Calculated properties

r²SCAN+rVV10 gives SnS (Cmc2₁) (-4.5% biaxial strain in the (001) plane) a longest distance from S to its first shell of neighbours of 2.612 Å and a strain normal to the (001) plane of 6.443 %.